Calculated properties

r²SCAN run on tetragonal AcOCl (P4/nmm) finished: bulk modulus K = 71 GPa